Computed values

## Rb3Y3HfS8 [R-3m]
r²SCAN+rVV10 results
calculated smallest valence-to-conduction band separation at the same k-point: 2.31 eV
calculated band gap including spin-orbit coupling: 2.26 eV

## monoclinic actinium tin fluoride (AcSnF7) [P2_1]
r²SCAN results
calculated smallest valence-to-conduction band separation at the same k-point: 6.20 eV
calculated band gap including spin-orbit coupling: 6.17 eV

## Sr3Ce2ThN6 [C2/m]
HSE results
calculated smallest valence-to-conduction band separation at the same k-point: 2.03 eV
calculated band gap including spin-orbit coupling: 1.85 eV
calculated E$_g$^dir (with SOC): 1.85 eV

## ZrIn$_2$Br$_6$ [P4/mnc]
HSE results
calculated smallest valence-to-conduction band separation at the same k-point: 2.93 eV
calculated band gap including spin-orbit coupling: 2.87 eV